Simulation summary

InAl2P2As (P3m1), (11-20) surface, 8.0 Å film | DFT-LDA | electron affinity: 4.28 eV